Calculated properties

compound, symmetry, case, theory, remark, result
"Ru(0001), with a quarter layer of O in hcp hollows (2×2)", -, "surface Ru atom (bonded to H and 9 Ru; 1.2 Å below the adsorbate-free surface's top heavy atom) beside intact adsorbed butanal, coverage 0.99 per nm²", r²SCAN on r²SCAN+rVV10 geometries, -, "Bader charge of Ru (ground state) 0.04 e; Bader charge of Ru (with the core hole, counting its charge) -0.24 e"
reaction [Ta(O2)(OH)4(H2O)]⁻(aq) ⇌ [Ta(O2)(OH)5]²⁻(aq) + H⁺(aq), -, "ligand, in any protonation state: peroxide", LC-ωPBE-D3(BJ)/SMD//B3LYP-D4 with no outer waters and a literature proton hydration energy, the same calculation in ωB97M-V/SMD missed its lab check; the method's mean absolute error on like measurements is 4.1 log units, pKa at 25 °C 10.5
GaInO4Zn, "R3m, #160", rhodium incorporated on the gallium sublattice (Rh_Ga), DD-RSH-CAM, -, emission width at 300 K (electron capture at charge +1) 0.64 eV
amorphous SiBCN with 8 at.% H (Si28B24N54C8H10 model), -, "reaction Si-C + NH3 → Si-NH2 + H-C of one molecule with one Si-C bond, attack on Si bonded to 2 N and 2 C, cleaving one typical 1.81 Å bond to C that carries 2 B and 2 Si, at 81°, 104° and 132° to that bond", r²SCAN+rVV10, the glass is a bond-switching model; other bonds change too; this glass's gap and easiest reactions may be those of defects; the attacked bond doesn't fully break, zero-point correction to the transition-state energy (relative to the free gas and the empty glass) 0.01 eV; zero-point correction to the reaction energy (from the free gas and the empty glass) 0.09 eV
Cu4NaSb2, "R-3m, #166", r2SCAN lattice parameters and atomic positions, r²SCAN with spin–orbit coupling + Boltzmann transport with a constant relaxation time, "the same calculation in r2SCAN missed its lab check on Hall coefficients for a constant mean free path; the mean Hall coefficient's sign depends on the scattering that is assumed; so anisotropic that a polycrystal's value can lie far from the mean; numerically unsure, as it hardly conducts in one direction", ordinary weak-field Hall coefficient at 295 K (negative if electron-like) (field along a) -4.59 ×10⁻¹⁰ m³/C; ordinary weak-field Hall coefficient at 295 K (negative if electron-like) (field along c) 3.94 ×10⁻¹⁰ m³/C; ordinary weak-field Hall coefficient at 295 K (negative if electron-like) (averaged over directions) -1.74 ×10⁻¹⁰ m³/C
formation of TaF* and an adsorbed nitrogen atom from TaNF* on nitrogen-terminated ε-TaN(10-11), -, -, RPBE//rev-vdW-DF2, this method puts whole depositions too far uphill, reaction energy (each species adsorbed separately) 0.88 eV
α-cristobalite SiO2(101) with 4.9 NH2 per nm², -, "band of the Si-N stretch of NH bonded to Hf and Si (mixed with the motion of the slab's own bonds; bend of NH bonded to Hf and Si; one mode per cell) at the reacting site after the step N-H* + Hf(NEtMe)4 → N-Hf(NEtMe)3* + HNEtMe, 1.6 nm² cell", r²SCAN+rVV10, such values missed their lab check in r2SCAN+rVV10; one of several forms of this termination; the product may have lower forms, harmonic wavenumber 938 cm-1
amorphous phase of In-Ga-Zn-O with 1:1:2 cation stoichiometry, -, "Zn atom (neighbours O at 1.84, 1.85 and 2.06 Å; nearest metal In at 2.81 Å; 1.91 Å from the defect) at an O vacancy (charge +1; the missing O was bonded to 3 In and 1 Zn; nearest metals Zn at 1.9 Å, In at 2.1 Å, In at 2.4 Å, In at 2.7 Å and Zn at 3.6 Å)", HSE06 on r²SCAN geometries, not checked against measurements; a learned potential made the glass; it may ionize in a larger cell; the isotropic part lacks core polarization; this form is never the stable one in HSE06, isotropic ⁶⁷Zn hyperfine coupling 35.1 MHz; principal ⁶⁷Zn hyperfine value (smallest in size) 26.1 MHz; principal ⁶⁷Zn hyperfine value (middle in size) 33.5 MHz; principal ⁶⁷Zn hyperfine value (largest in size) 45.6 MHz
tetragonal (P42/nmc) HfO2, -, "clamped to the polar phase's (101) plane at -2% biaxial strain, in its own lowest orientation", r²SCAN+rVV10, this method missed its lab check, "mean static permittivity (at fixed strain) 48.3; static permittivity normal to the film (at fixed strain, with its fourfold axis at about 45° to the film's normal) 51.0; lowest principal static permittivity (at fixed strain) 16.3; middle principal static permittivity (at fixed strain) 53.7; highest principal static permittivity (at fixed strain) 75.0"
pristine (001) facet of m-ZrO2, -, surface O atom (bonded to 4 Zr; 2.6 Å below the surface's top heavy atom; one of 4 alike), PBEsol ΔSCF on r²SCAN+rVV10 geometries, "its lab check passed, but had no case like this; the surface is metastable, as it has a lower form", "core-level O 1s binding energy (from the vacuum level, calibrated to one measured line) 535.91 eV; core-level O 1s binding-energy shift (relative to the substrate's own line) 0.10 eV"
Pd adatom on a freestanding 2H-MoTe2 monolayer, -, -, HSE06, a hybrid suits the metal reservoir poorly; not checked against measurements, formation energy when neutral (from fcc Pd) 1.01 eV
CoCl2(10-14), -, "reaction Co* + 2 Cl* + HNMe2(g) → Co vacancy + CoCl(NMe2)(g) + HCl(g) at a top Co atom (originally bonded to 5 Cl), 1.49 nm² cell", rev-vdW-DF2//r²SCAN+rVV10, r2SCAN+rVV10 missed its lab check on which materials etch; its electronic state is in doubt, overall reaction energy per atom removed 2.83 eV
gas-phase DI channel e⁻ + CClBrI2 → 2e⁻ + CClBrI⁺ + I, -, -, CCSD(T)//ωB97X-D3(BJ), -, thermochemical threshold energy at 0 K 9.36 eV
formation of the O⁺ fragment ion from gaseous HCO⁺ by neutral loss of CH, -, -, ωB97M-V//ωB97X-D3(BJ), "not checked against measurements; unsure, as CCSD(T) disagrees", dissociation energy at 0 K 13.88 eV
the gas-phase ligand exchange Co(CH2CHCH2)(CO)3 + AlCl3 → CoCl(CO)3 + Al(CH2CHCH2)Cl2, -, -, transition-state theory with Eckart tunneling on ωB97M-V//ωB97X-D3(BJ) (ωB97X-V for some structures), "not checked against measurements; needs a change of spin, so may be far slower; overstated, as the saddle lies below the reactants", "log10 of the rate constant in cm³ molecule⁻¹ s⁻¹ (100 °C, singlet path, high-pressure limit) -14.1; log10 of the rate constant in cm³ molecule⁻¹ s⁻¹ (200 °C, singlet path, high-pressure limit) -14.2; log10 of the rate constant in cm³ molecule⁻¹ s⁻¹ (300 °C, singlet path, high-pressure limit) -14.3; log10 of the rate constant in cm³ molecule⁻¹ s⁻¹ (400 °C, singlet path, high-pressure limit) -14.4"
gaseous SnH2Et, -, name: ethyldihydridotin, ωB97M-V//ωB97X-D3(BJ), not checked against measurements, vertical ionization energy 7.74 eV; adiabatic ionization energy 6.97 eV; vertical electron affinity 1.14 eV; adiabatic electron affinity 1.74 eV; anion vertical detachment energy 2.14 eV